DFT results

- Sr2ScBiO6 (R-3, rhombohedral): hybrid DFT (HSE06) (remark: doubtful) directionally averaged hole effective mass (harmonic mean) 1.148 m_0
- BaSrTe2 (R3m, rhombohedral): DFT (r2SCAN) directionally averaged hole effective mass (harmonic mean) 0.409 m_0, total-energy difference E − E_P4/mmm 47.97 meV per atom
- Ti2Rh2SbAs (P-4m2, tetragonal): LDA (VWN) directionally averaged hole effective mass (harmonic mean) 0.634 m_0
- ZrSn2S5Se (P3m1, trigonal): r2SCAN+D3(BJ) directionally averaged hole effective mass (harmonic mean) 0.340 m_0
- Ga4Te3Se3 (P1): DFT (LDA) directionally averaged hole effective mass (harmonic mean) 0.260 m_0, E_mix (ref. Ga2Se3 and Ga2Te3, both Cc) 9.568 meV per atom
- CsCdZn3As3 (Pmm2, orthorhombic): DFT (r2SCAN) (remark: doubtful: the gap is so narrow that the bands may be inverted) directionally averaged hole effective mass (harmonic mean) 0.280 m_0
- FrScTe2 (P6_3/mmc, hexagonal): WC directionally averaged hole effective mass (harmonic mean) 0.342 m_0
- RbTaOI4 (C2, monoclinic): DFT-PBEsol directionally averaged hole effective mass (harmonic mean) 0.848 m_0
- In5PSb4 (I-4, tetragonal): LMBJ directionally averaged hole effective mass (harmonic mean) 0.086 m_0
- MgTlAs (P4/nmm): GLLB-SC directionally averaged hole effective mass (harmonic mean) 0.489 m_0
- Pb2GeSeTe2 (Imm2): DFT-PBEsol (remark: doubtful) directionally averaged hole effective mass (harmonic mean) 0.112 m_0
- In3GaAlP5 (Imm2, orthorhombic): DFT (r2SCAN) directionally averaged hole effective mass (harmonic mean) 0.231 m_0
- CsPN2 (Fd-3m, cubic): hybrid DFT (HSE06) (remark: doubtful) directionally averaged hole effective mass (harmonic mean) 0.667 m_0
- Ag2CdO4 (I4_1/a, tetragonal): DFT (r2SCAN) (remark: doubtful) directionally averaged hole effective mass (harmonic mean) 1.984 m_0
- WMoSe2S2 (P1, triclinic): r2SCAN+rVV10 directionally averaged hole effective mass (harmonic mean) 0.823 m_0, E_mix (ref. WMoSe4 and WMoS4, both Cm) -1.075 meV per atom
- MgLu2TiO6 (R-3): DFT-PBEsol directionally averaged hole effective mass (harmonic mean) 0.966 m_0, G_VRH 76.30 GPa, VRH Young's modulus 189.8 GPa, c11 283.6 GPa, c12 118.1 GPa
- NaPtO6I (P312, trigonal): mTASK directionally averaged hole effective mass (harmonic mean) 3.676 m_0
- FrKBrCl (P2/m): DFT-PBEsol (remark: doubtful) directionally averaged hole effective mass (harmonic mean) 1.389 m_0
- SrMg5N2Sb2 (I4/mmm, tetragonal): rSCAN directionally averaged hole effective mass (harmonic mean) 0.159 m_0
- In2B2O4SeS (Cm, monoclinic): DFT (r2SCAN) directionally averaged hole effective mass (harmonic mean) 1.612 m_0
- AgNaSn2F6 (R3, rhombohedral): DFT (r2SCAN) directionally averaged hole effective mass (harmonic mean) 2.388 m_0
- Sc3VO4Cl4 (Fmm2): rVV10 (remark: doubtful) directionally averaged hole effective mass (harmonic mean) 8.348 m_0
- barium digermanate (P-1, triclinic): vdW-DF3-opt2 (remark: doubtful) directionally averaged hole effective mass (harmonic mean) 2.504 m_0
- PbSi6C7 (I-4m2, tetragonal): MGGAC (remark: doubtful) directionally averaged hole effective mass (harmonic mean) 0.810 m_0
- zinc hexafluorostannate (P312, trigonal): DFT (r2SCAN) (remark: doubtful: two programs disagree under PBEsol) directionally averaged hole effective mass (harmonic mean) 2.947 m_0
- ScInGaN3 (P3m1, trigonal): DFT-PBEsol directionally averaged hole effective mass (harmonic mean) 0.649 m_0, G_VRH 104.8 GPa, VRH Young's modulus 268.4 GPa, c11 374.3 GPa, c12 140.5 GPa
- LiSr2AgP2 (P-6m2, hexagonal): DFT-PBEsol directionally averaged hole effective mass (harmonic mean) 0.139 m_0, G_VRH 39.83 GPa, VRH Young's modulus 96.66 GPa, c11 130.1 GPa, c12 36.88 GPa
- Cs6B2AsP3 (P1, triclinic): DFT (LDA) (remark: doubtful) directionally averaged hole effective mass (harmonic mean) 1.472 m_0
- SrCaSn2O6 (Amm2): mBJ (remark: doubtful) directionally averaged hole effective mass (harmonic mean) 3.140 m_0
- Rb2MgCdAs2 (P-4m2, tetragonal): MN15-L directionally averaged hole effective mass (harmonic mean) 0.521 m_0
- Al4P3As (P-4m2, tetragonal): DFT-PBEsol directionally averaged hole effective mass (harmonic mean) 0.329 m_0, G_VRH 44.39 GPa, VRH Young's modulus 113.0 GPa, c11 151.3 GPa, c12 35.00 GPa
- aluminum orthoniobate (Pnc2, orthorhombic): BLYP+U directionally averaged hole effective mass (harmonic mean) 2.030 m_0